| formula | space group | system | theory | density of states N(E) averaged over approximately E<sub>F</sub> ± 0.2 eV [states/eV per atom] |
|---|---|---|---|---|
| PdPtCo<sub>2</sub>O<sub>4</sub> | C2/m | - | DFT-PBE | 0.212 |
| FeB-type zirconium monosilicide | - | on the lattice of ZrGe | revTPSS | 0.254 |